Calculated properties

Mo [Im-3m], F-N pair (F off-centre on a vacant Mo site and interstitial N), 108-site supercell, 2.66 Å apart, sharing no host neighbours, F beside 4 Mo, N beside 5 Mo
functional: PBEsol on rescaled r²SCAN geometries
remark: not checked against measurements; may include binding to the vacancy beside F; the interaction reaches far, so further shells and periodic images may matter
binding energy (positive for attraction): 0.718 eV

Ru (ruthenium metal) [#194], C-S pair (interstitial C and S on Ru's site), pair at 1.77 Å in a cell of 96 lattice sites, no bridging host atoms, 4 Ru in the first shell of C
functional: PBEsol on rescaled r²SCAN geometries
remark: not checked against measurements; the interaction reaches far, so further shells and periodic images may matter
binding energy (positive for attraction): 0.645 eV